{"formula": "MoOBr₃* → MoOBr₂* + Br* on Mo(111)", "xc": "optB88-vdW//rev-vdW-DF2", "remark": "this method puts whole depositions too far uphill", "reaction energy (each species adsorbed separately) [eV]": -1.73}
{"formula": "reaction CCCC* → 2 C2* on Si-terminated MnP-type RhSi(011) (axes b < a < c)", "xc": "RPBE//rev-vdW-DF2", "remark": "not checked against measurements", "reaction energy (each species adsorbed separately) [eV]": 0.87}
{"formula": "clean Cu(111) surface", "case": "reaction MoO2Cl2 → MoO2Cl* + Cl*, 0.88 nm² cell", "xc": "optB88-vdW//r²SCAN+rVV10", "remark": "not checked against measurements", "reaction energy (from the separated reactants to the adsorbed products, with the surface annealed) [eV]": -1.27}
{"formula": "CH₃CH₂CH₂C* → CH₃CH₂CHC* + H* on Al/Ir-terminated IrAl(110)", "xc": "optB88-vdW//rev-vdW-DF2", "remark": "not checked against measurements", "reaction energy (each species adsorbed separately) [eV]": -0.14}